First-principles data

When Au2CuTi (space group Pmmm) is calculated with r2SCAN meta-GGA, the states at the Fermi level is 0.42 per eV per atom.